Calculated properties

dissociative electron ionisation of an isolated WOI molecule giving neutral WI, O⁺ and 2 outgoing electrons; PBE0-D3(BJ)//ωB97X-D3(BJ) (remark: not checked against measurements); minimum energy thermochemically required for the reaction at 0 K 21.09 eV
dissociative electron ionisation of an isolated HNiPr2 molecule giving neutral (CH3)2CHNHCH(CH2)CH3, H⁺ and 2 outgoing electrons, parent molecule: diisopropylamine; PBE0-D3(BJ)//ωB97X-D3(BJ); minimum energy thermochemically required for the reaction at 0 K 17.79 eV
formation of the P(SiH3)⁺/H⁻ ion pair (cation rearranged) in electron collisions with free PH(SiH3) molecules; r2SCAN-D4//ωB97X-D3(BJ) (remark: not checked against measurements); minimum energy thermochemically required for the reaction at 0 K 10.63 eV
gas-phase ion-pair formation e⁻ + SiH3(tBu) → SiH2(tBu)⁺ + H⁻ + e⁻; PBE0-D3(BJ)//ωB97X-D3(BJ) (remark: not checked against measurements); minimum energy thermochemically required for the reaction at 0 K 10.02 eV
the gas-phase ion-pair formation e⁻ + GeOBr2 → GeBr2⁺ + O⁻ + e⁻; PBE0-D3(BJ)//ωB97X-D3(BJ) (remark: not checked against measurements); minimum energy thermochemically required for the reaction at 0 K 11.43 eV
gas-phase dissociative ionization e⁻ + Ni(CO)3(NCMe) → Ni(CO)3⁺ + MeCN + 2 e⁻, NCMe: acetonitrile; r2SCAN-D4//ωB97X-D3(BJ) (remark: not checked against measurements; the double hybrid and the other functionals disagree); minimum energy thermochemically required for the reaction at 0 K 9.47 eV
gas-phase ion-pair formation e⁻ + CuH(vtms) → Cu(vtms)⁺ (rearranged) + H⁻ + e⁻, vtms: vinyltrimethylsilane; r2SCAN-D4//ωB97X-D3(BJ) (remark: not checked against measurements); minimum energy thermochemically required for the reaction at 0 K 8.47 eV
the gas-phase dissociative ionization e⁻ + TeO2Br → TeO2 + Br⁺ + 2 e⁻; r2SCAN-D4//ωB97X-D3(BJ) (remark: not checked against measurements); minimum energy thermochemically required for the reaction at 0 K 12.88 eV
gas-phase dissociative ionization e⁻ + Zn(MeCp) → Zn⁺ + MeCp + 2 e⁻; ωB97M-V//ωB97X-D3(BJ) (remark: not checked against measurements); minimum energy thermochemically required for the reaction at 0 K 9.96 eV
Cl-atom loss on electron ionization of gaseous CCl3O (products: COCl2⁺ + Cl + 2 e⁻), parent molecule: trichloromethoxy radical; r2SCAN-D4//ωB97X-D3(BJ) (remark: not checked against measurements); minimum energy thermochemically required for the reaction at 0 K 10.64 eV
gas-phase ion-pair formation e⁻ + GaMe2(NMe2) → GaMe(NMe2)⁺ + CH3⁻ + e⁻; PBE0-D3(BJ)//ωB97X-D3(BJ) (remark: not checked against measurements); minimum energy thermochemically required for the reaction at 0 K 9.35 eV
Br-atom loss on electron ionization of gaseous CF2BrCF2Br (products: CF2BrCF2⁺ + Br + 2 e⁻), parent molecule: 1,2-dibromotetrafluoroethane; CCSD(T)//ωB97X-D3(BJ); minimum energy thermochemically required for the reaction at 0 K 11.67 eV
gas-phase dissociative ionization e⁻ + SiCl3(StBu) → SiCl2(StBu) + Cl⁺ + 2 e⁻; PBE0-D3(BJ)//ωB97X-D3(BJ) (remark: not checked against measurements); minimum energy thermochemically required for the reaction at 0 K 17.46 eV
gas-phase dissociative ionization e⁻ + BMe2(OiPr) → BMe2 + OiPr⁺ (rearranged) + 2 e⁻; PBE0-D3(BJ)//ωB97X-D3(BJ) (remark: not checked against measurements); minimum energy thermochemically required for the reaction at 0 K 11.31 eV
gas-phase ion-pair formation e⁻ + n-C3F7I → CF3CFCF2I⁺ (rearranged) + F⁻ + e⁻, parent molecule: heptafluoro-1-iodopropane; ωB97M-V//ωB97X-D3(BJ) (remark: not checked against measurements); minimum energy thermochemically required for the reaction at 0 K 9.90 eV
gas-phase dissociative electron attachment e⁻ + nPr → C2H5⁻ + CH2, parent molecule: propyl radical; ωB97M-V//ωB97X-D3(BJ) (remark: not checked against measurements); minimum energy thermochemically required for the reaction at 0 K 4.44 eV